wurtzite GaN (P63mc), B substitutional on Ga neighboring a Mn substitutional on Ga, charge 0, C1 symmetry, local vibrational mode: the highest of 9 by HSE06 at r²SCAN's lattice (remark: may lie within the host's longitudinal optical band) => harmonic wavenumber 796 cm-1
bare (111)-oriented Al, band of the antisymmetric deformation of CH3 bonded to N (4 modes per cell) at the reacting site after the step SiMe3* → SiMe2* + Me* (earlier: SiMe3(NMe2) dissociates at its bond to NMe2), computational cell 1.1 nm² in area by rev-vdW-DF2 (remark: such values missed their lab check in r2SCAN+rVV10; the product may have lower forms) => harmonic wavenumber (intensity-weighted mean) 1437 cm-1